## Ba$_{2}$BiCuO$_{6}$ [I4/mmm]
r2SCAN meta-GGA results
calculated band gap: 0.00 eV